PET-OMat-S (machine-learned potential) run on HfFeAuSi2 (No. 119) finished: volume per atom = 15 Å³/atom